Formula & Space group & Theory & d$_{33}$,max [pC/N] & Maximum longitudinal piezoelectric stress coefficient [C/m2] & Largest thin-film transverse piezoelectric coefficient e31,f [C/m2] & Maximum longitudinal piezoelectric voltage coefficient [mV m/N] & Hydrostatic piezoelectric coefficient d$_{h}$ [pC/N] & Maximum shear piezoelectric coefficient [pC/N] \\
\hline
Na3Ti2Si2O8(PO4) & Cc & r2SCAN meta-GGA & 7.3 & 0.61 & 0.58 & 61.6 & 3.1 & 8.9 \\